DFT results

compound, method, remark, dissociation energy at 0 K [eV]
the gas-phase dissociation Ga(NHMe)3⁻ → Ga(NHMe)2⁻ + NHMe, ωB97M-V//ωB97X-D3(BJ), not checked against measurements; the ion is at best metastable, 1.67